Computed values

r²SCAN+rVV10 predicts that rhombohedral MgIn3Sb3Te (02-21) (R3m, rhombohedral) (remark: may be polar) has a surface energy per unit area of 0.59 J m-2.
r2SCAN meta-GGA predicts that cubic RbTeO3 (311) (Fm-3m, cubic) has an ionization energy of 5.29 eV.